DFT results

compound; symmetry; theory; largest shear thickness coupling k2 [%]; largest clamped film e31f [C/m²]; largest harvesting figure [GPa]
ZnCu2SiTe3S; Cm, no. 8; r²SCAN; 0.2; 0.13; 0.2
SnRbIO6; P6322, no. 182; r²SCAN; 0.0; 0.01; 0